Calculated properties

InP(1 0 0) slab [P4<sub>2</sub>/mnm, tetragonal], 17.9 Å thick
functional: hybrid DFT (HSE06)
ionization potential (IP): 5.71 eV
experiment: InP (F-43m): ionisation energy 5.65 eV ((100) face, cleaned and annealed surface, UV photoemission)

Mo<sub>2</sub>Se<sub>3</sub>Te<sub>3</sub>W, 2D slab
functional: mTASK
remark: doubtful
ionization potential (IP): 4.67 eV

Mg<sub>2</sub>N<sub>3</sub>Ta(0 1 0) slab [C2/m, monoclinic], 9.2 Å thick
functional: WC
ionization potential (IP): 4.64 eV

BCLi(11-20) slab [P6<sub>3</sub>/mmc, hexagonal], 5.5 Å thick
functional: HSE06@PBE
ionization potential (IP): 4.41 eV

AsGaIn<sub>4</sub>Sb<sub>4</sub>(0 1 0) slab [Imm2, orthorhombic], 9.0 Å thick
functional: DFT (r2SCAN)
ionization potential (IP): 4.74 eV

O<sub>8</sub>SiSrV<sub>2</sub>(10-10) slab [P-3, trigonal], 13.8 Å thick
functional: DFT-PBEsol
ionization potential (IP): 8.32 eV

Ga2AlAs3 [Cc], (010) surface, 10.4 Å film
functional: DFT (LDA)
ionization potential (IP): 5.27 eV

OS<sub>2</sub>Y<sub>2</sub>(0 0 1) slab [P2<sub>1</sub>/c, monoclinic], 10.1 Å thick
functional: hybrid DFT (HSE06)
ionization potential (IP): 6.71 eV